Calculated properties

VAl3 in I4/mmm, cell parameters taken from TaAl3
functional: DFT (PBEsol)
density of states N(E) averaged over approximately EF ± 0.2 eV: 0.233 states/eV per atom
average Fermi velocity: 2.026 10⁵ m/s